Compound, Symmetry, Case, Theory, Theoretical energy gap [eV]
Nb₂S₂TeSe, R3m, biaxially strained by +0.75% in the (0001) plane, LDA, 0.00